Calculated properties

Within r²SCAN on HSE06 geometries, N replacing O (N(O)) in m-zirconium(IV) oxide (charge +2, spin 1/2, on the O site with 3 Zr at a mean 2.09 Å, about C1 symmetry, nucleus: Zr with 6 O at 2.06 to 2.27 Å and 1 N at 2.26 Å, 2.26 Å from the atom with the most spin) (remark: the isotropic part lacks core polarization; in a test radical the isotropic part was over 25% off the all-electron value) is found to have an axial ⁹¹Zr hyperfine coupling b (A∥ = a + 2b) of 0.71 MHz.